isolated neutral Ca–Cs atom pair, lowest electronic state found, head-on collision, by centre-of-mass energy / scalar-relativistic r2SCAN (remark: not checked against measurements) / r_min(E = 1000 eV): 0.611 Å / r_min(E = 3000 eV): 0.4206 Å
an isolated pair of neutral Te and Hf atoms, lowest electronic state found, head-on collision, by centre-of-mass energy / scalar-relativistic ωB97M-V (remark: not checked against measurements) / r_min(E = 300 eV): 0.992 Å / r_min(E = 1000 eV): 0.741 Å / r_min(E = 3000 eV): 0.546 Å
isolated neutral C–Kr atom pair, lowest electronic state found, head-on collision, by centre-of-mass energy / scalar-relativistic ωB97M-V (remark: not checked against measurements) / r_min(E = 1 eV): 1.859 Å / r_min(E = 3 eV): 1.598 Å / r_min(E = 10 eV): 1.321 Å / r_min(E = 30 eV): 1.085 Å / r_min(E = 100 eV): 0.830 Å / r_min(E = 300 eV): 0.592 Å
an isolated pair of neutral As and Se atoms, lowest electronic state found, head-on collision, by centre-of-mass energy / scalar-relativistic ωB97M-V (remark: not checked against measurements) / r_min(E = 1000 eV): 0.603 Å / r_min(E = 3000 eV): 0.419 Å
isolated neutral As–Xe atom pair, lowest electronic state found, head-on collision, by centre-of-mass energy / scalar-relativistic LDA (remark: not checked against measurements) / r_min(E = 1 eV): 2.406 Å / r_min(E = 3 eV): 2.090 Å / r_min(E = 10 eV): 1.791 Å / r_min(E = 30 eV): 1.509 Å / r_min(E = 100 eV): 1.188 Å / r_min(E = 300 eV): 0.919 Å